{"formula": "tetragonal AgLaPb₄Se₆", "sg": "I4₁/amd, No. 141", "xc": "r²SCAN+rVV10", "net magnetic moment [μB/atom]": 0.00}